Crystal	Space group	Case	Functional	Remark	Result
lithium fluoride (LiF)	No. 225	in tension along [111], other stresses relaxed	r2SCAN meta-GGA	this method missed its lab check; in r2SCAN an instability sets in before the peak	tensile σ_ideal (first true-stress peak) 38.3 GPa; ideal strength normalized by Young's modulus 0.234
ruthenium (Ru)	No. 194	ordered alloy with Os substituting for 1 of 16 Ru atoms, neutral Ru15Os cell of symmetry P-6m2, in tension along [0001], other stresses relaxed	r2SCAN meta-GGA	not checked against measurements; earlier instabilities weren't tested; the pure host has one before its peak	tensile σ_ideal (first true-stress peak) 44.7 GPa; critical engineering strain εc at peak tensile stress 10.4 %
interstitial B at the Σ5 (310)[001] symmetric tilt grain boundary in CsCl-type NiAl	-	one B atom per 0.52 nm² of boundary, pulled along its normal at 0 K with the lateral lattice held, 112-site bicrystal 5.7 Å across at its narrowest with boundaries 13 Å apart	RPBE	not checked against measurements; usually a few % past an instability	theoretical tensile strength (peak normal stress) 19.3 GPa
bulk fcc Cu without defects	-	pulled normal to (320) at 0 K with the lateral lattice held and no shear, in its smallest cell, which allows no slip	RPBE	not checked against measurements	theoretical tensile strength (peak normal stress) 16.7 GPa
vanadium disilicide (VSi2)	No. 180	C40 structure, in tension along [0001], other stresses relaxed	r2SCAN meta-GGA	this method missed its lab check; run without spin, though a magnetic state lies lower at the highest stress	tensile σ_ideal (first true-stress peak) 37.8 GPa; ideal strength normalized by Young's modulus 0.086
NbAl3	I4/mmm	D022 structure, in tension along [001], other stresses relaxed	r2SCAN meta-GGA	this method missed its lab check; in r2SCAN an instability sets in before the peak	tensile σ_ideal (first true-stress peak) 32.7 GPa; ideal strength normalized by Young's modulus 0.117
molybdenum (Mo)	No. 229	ordered alloy with Li substituting for 1 of 16 Mo atoms, neutral Mo15Li cell of symmetry Pm-3m, in tension along [100], other stresses relaxed	r2SCAN meta-GGA	not checked against measurements; earlier instabilities weren't tested	tensile σ_ideal (first true-stress peak) 27.2 GPa; critical engineering strain εc at peak tensile stress 13.9 %; solute-induced relative change in the host's ideal strength in tension -13.9 %
CoSi	P213	B20 structure, in tension along [111], other stresses relaxed	GGA-PBEsol	the same calculation in r2SCAN missed its lab check	tensile σ_ideal (first true-stress peak) 32.8 GPa
germanium (Ge)	No. 227	ordered alloy with Mg substituting for 1 of 16 Ge atoms, neutral Ge15Mg cell of symmetry F-43m, in tension along [111], other stresses relaxed	r2SCAN meta-GGA	not checked against measurements; earlier instabilities weren't tested	tensile σ_ideal (first true-stress peak) 11.6 GPa; critical engineering strain εc at peak tensile stress 17.5 %; solute-induced relative change in the host's ideal strength in tension -20.5 %
ruthenium monosilicide (RuSi)	No. 221	in tension along [221], other stresses relaxed	RPBE	the same calculation in r2SCAN missed its lab check; in r2SCAN an instability sets in before the peak	tensile σ_ideal (first true-stress peak) 19.5 GPa
disilicon dinitride oxide (Si2N2O)	No. 36	sinoite structure, axes c < b < a, in tension along [010], other stresses relaxed	HSE06 on r2SCAN geometries	the same calculation in r2SCAN missed its lab check	ideal tensile strength estimated at the r2SCAN peak strain 54.5 GPa